According to RPBE//r2SCAN+rVV10, the removal of one surface atom as NH3(g) on bare ZrN(100) following hydrogen adsorption, 14.3 × 10¹⁴ cm⁻² H added (0.84 nm² slab cell) (remark: not checked against measurements; a rebuilt layer, which a real surface needn't reach; an upper bound) has an energy required for removal at the least strongly held site found, any ligands being taken from the surface of 1.06 eV.
According to r2SCAN+rVV10, the removal of one surface atom as GeI(g) on originally adsorbate-free Ge(100) with buckled dimer rows in p(2×2) order, with 4.7 I nm⁻² added by adsorption (1.28 nm² slab cell) (remark: not checked against measurements; an upper bound) has an energy required for removal at the least strongly held site found, any ligands being taken from the surface of 4.50 eV.
According to HSE06//r2SCAN+rVV10, the removal of one surface atom as NH3(g) on initially bare (10-10)-oriented GaN after a surface uptake of 6.1 × 10¹⁴ HBr/cm² (0.99 nm² slab cell) (remark: not checked against measurements; an upper bound) has an energy required for removal at the least strongly held site found, any ligands being taken from the surface of 3.78 eV.
According to rev-vdW-DF2//r2SCAN+rVV10, the removal of one surface atom as CO2(g) on diamond(111), with one H on each top C atom, after adsorbing 18.3 O per nm² (0.88 nm² slab cell) (remark: not checked against measurements; an upper bound) has an energy required for removal at the least strongly held site found, any ligands being taken from the surface of 2.19 eV.
According to r2SCAN+rVV10, the removal of one surface atom as H2O(g) on fluorinated rutile GeO2(110) with 5.6 terminal F/nm² and 5.6 bridging F/nm², plus 1.9 adsorbed HF/nm² (1.07 nm² slab cell) (remark: not checked against measurements; an upper bound; sensitive to the slab's thickness) has an energy required for removal at the least strongly held site found, any ligands being taken from the surface of 2.19 eV.
According to rev-vdW-DF2//r2SCAN+rVV10, the removal of one surface atom as SiF4(g) on initially bare Si0.5Ge0.5(100)-p(2×2) with buckled dimers after adsorption of 9.8 F per nm² (1.23 nm² slab cell) (remark: not checked against measurements; a rebuilt layer, which a real surface needn't reach; an upper bound; one random arrangement of the alloy) has an energy required for removal at the least strongly held site found, any ligands being taken from the surface of 1.68 eV.
According to rev-vdW-DF2//r2SCAN+rVV10, the removal of one surface atom as NH3(g) on amorphous Si2N2O with 1.7 NH2, 3.4 OH and 3.4 NH per nm², after adsorbing 6.8 HF per nm² (1.18 nm² slab cell) (remark: not checked against measurements; a rebuilt layer, which a real surface needn't reach; an upper bound; one patch of a glass that a learned potential made; the starting surface has a lower form) has an energy required for removal at the least strongly held site found, any ligands being taken from the surface of 0.57 eV.
According to rev-vdW-DF2//r2SCAN+rVV10, the removal of one surface atom as NH3(g) on β-Si3N4(10-10) with 4.5 NH2 and 4.5 NH per nm², after adsorbing 4.5 HF per nm² (1.32 nm² cell) (remark: not checked against measurements; an upper bound) has an energy required for removal at the least strongly held site found, any ligands being taken from the surface of 0.48 eV.
According to HSE06//r2SCAN+rVV10, the removal of one surface atom as SiF2(g) on F/Si(111), coverage 2.6 F nm⁻², adsorbed on the clean 2×2 adatom/rest-atom reconstruction (1.53 nm² slab cell) (remark: not checked against measurements; a rebuilt layer, which a real surface needn't reach; an upper bound) has an energy required for removal at the least strongly held site found, any ligands being taken from the surface of 3.81 eV.
According to rev-vdW-DF2//r2SCAN+rVV10, the removal of one surface atom as H2O(g) on hydroxylated monoclinic ZrO2(001), with 7.5 bridging OH per nm², after adsorbing 1.9 HCl per nm² (1.07 nm² cell) (remark: not checked against measurements; an upper bound) has an energy required for removal at the least strongly held site found, any ligands being taken from the surface of 1.55 eV.
According to r2SCAN+rVV10, the removal of one surface atom as RuCl4(g) on bare RuAl(110) following chlorine adsorption, 16.0 × 10¹⁴ cm⁻² Cl added (1.00 nm² slab cell) (remark: not checked against measurements; a rebuilt layer, which a real surface needn't reach; an upper bound; r2SCAN+rVV10's magnetism here may be an artefact) has an energy required for removal at the least strongly held site found, any ligands being taken from the surface of 6.54 eV.
At the RPBE//r2SCAN+rVV10 level, the removal of one surface atom as AlF3(g) on AlN(0001), with OH on three in four of the top Al atoms and H2O on the rest, after adsorbing 4.0 HF per nm² (1.00 nm² cell) (remark: not checked against measurements; a rebuilt layer, which a real surface needn't reach; an upper bound; the polar slab has an unscreened field; the starting surface has a lower form) shows an energy required for removal at the least strongly held site found, any ligands being taken from the surface of 4.53 eV.
At the r2SCAN+rVV10 level, the removal of one surface atom as H2O(g) on initially bare tetragonal SrTiO3(001), SrO-ended, after adsorbing 7.4 HF per nm² (1.21 nm² cell) (remark: not checked against measurements; a rebuilt layer, which a real surface needn't reach; an upper bound) shows an energy required for removal at the least strongly held site found, any ligands being taken from the surface of 1.12 eV.
According to rev-vdW-DF2//r2SCAN+rVV10, the removal of one surface atom as PdCl2(g) on Cl adsorbed on clean Pd(100), coverage 9.9 nm⁻² (1.21 nm² slab cell) (remark: not checked against measurements; an upper bound; its electronic state is in doubt; r2SCAN+rVV10's magnetism here may be an artefact) has an energy required for removal at the least strongly held site found, any ligands being taken from the surface of 2.40 eV.
According to RPBE//r2SCAN+rVV10, the removal of one surface atom as AsBr3(g) on initially bare GaAs(110), after adsorbing 2.2 HBr per nm² (1.35 nm² cell) (remark: not checked against measurements; an upper bound) has an energy required for removal at the least strongly held site found, any ligands being taken from the surface of 3.79 eV.
At the r2SCAN+rVV10 level, the removal of one surface atom as Ta(g) on Cl adsorbed on clean Ta(110), coverage 9.8 nm⁻² (0.92 nm² slab cell) (remark: not checked against measurements; an upper bound) shows an energy required for removal at the least strongly held site found, any ligands being taken from the surface of 9.05 eV.
At the RPBE//r2SCAN+rVV10 level, the removal of one surface atom as Mo(g) on S adsorbed on clean Mo(211), coverage 6.2 nm⁻² (0.97 nm² slab cell) (remark: not checked against measurements; an upper bound; r2SCAN+rVV10's magnetism here may be an artefact) shows an energy required for removal at the least strongly held site found, any ligands being taken from the surface of 5.86 eV.
At the r2SCAN+rVV10 level, the removal of one surface atom as SiF4(g) on F-for-H exchanged 4H-SiC(000-1) (12.2 per nm²) starting from one H on every top C (0.98 nm² slab cell) (remark: not checked against measurements; a rebuilt layer, which a real surface needn't reach; an upper bound; its electronic state is in doubt; on the hexagonally stacked one of this polytype's two terraces) shows an energy required for removal at the least strongly held site found, any ligands being taken from the surface of 8.72 eV.
According to HSE06//r2SCAN+rVV10, the removal of one surface atom as H2O(g) on surface obtained by adsorbing 7.0 HF per nm² on the bare (001) face of anatase TiO2 (1.28 nm² slab cell) (remark: not checked against measurements; a rebuilt layer, which a real surface needn't reach; an upper bound; the starting surface has a lower form) has an energy required for removal at the least strongly held site found, any ligands being taken from the surface of 0.88 eV.
At the rev-vdW-DF2//r2SCAN+rVV10 level, the removal of one surface atom as H2O(g) on reorganized form of the bare monoclinic HfO2 (001) facet after HBr adsorption to a coverage of 8.5 nm⁻² (1.05 nm² slab cell) (remark: not checked against measurements; a rebuilt layer, which a real surface needn't reach; an upper bound) shows an energy required for removal at the least strongly held site found, any ligands being taken from the surface of 1.20 eV.
According to rev-vdW-DF2//r2SCAN+rVV10, the removal of one surface atom as H2O(g) on α-quartz SiO2(10-10) with 7.6 vicinal silanols per nm², after adsorbing 4.6 HF per nm² (1.31 nm² slab cell) (remark: not checked against measurements; an upper bound) has an energy required for removal at the least strongly held site found, any ligands being taken from the surface of 0.51 eV.
At the HSE06//r2SCAN+rVV10 level, the removal of one surface atom as InI3(g) on initially bare InP(110), after adsorbing 5.4 I per nm² (1.47 nm² cell) (remark: not checked against measurements; a rebuilt layer, which a real surface needn't reach; an upper bound) shows an energy required for removal at the least strongly held site found, any ligands being taken from the surface of 2.57 eV.
At the r2SCAN+rVV10 level, the removal of one surface atom as Ta(g) on initially clean cubic TaN(100) with 1.3 nm⁻² of N replaced, each by 2 O (0.77 nm² slab cell) (remark: not checked against measurements; a rebuilt layer, which a real surface needn't reach; an upper bound; r2SCAN+rVV10's magnetism here may be an artefact; the starting surface has a lower form) shows an energy required for removal at the least strongly held site found, any ligands being taken from the surface of 13.28 eV.
At the rev-vdW-DF2//r2SCAN+rVV10 level, the removal of one surface atom as Au(g) on initially bare Au(100), after adsorbing 8.9 S per nm² (1.34 nm² cell) (remark: not checked against measurements; a rebuilt layer, which a real surface needn't reach; an upper bound) shows an energy required for removal at the least strongly held site found, any ligands being taken from the surface of 3.10 eV.